When a substrate-free Hf₀.₅Zr₀.₅O₂ film 8 cation layers thick, cut parallel to the (100) plane of the tetragonal P42/nmc crystal (3.6 × 3.6 × 5.2 Å cell setting, Hf/Zr ordered in alternate layers, 1 excess O bound as peroxide per 37 Å² of each surface) is calculated with one-shot HSE06 on r2SCAN+rVV10 orbitals and geometries (remark: not checked against measurements; it may have no barrier to the lower form; only metastable; the k-mesh can miss a band edge), the electron affinity (from the bulk band edge, face with the higher vacuum level) is 1.71 eV and the electron affinity (from the bulk band edge, face with the lower vacuum level) is 1.68 eV.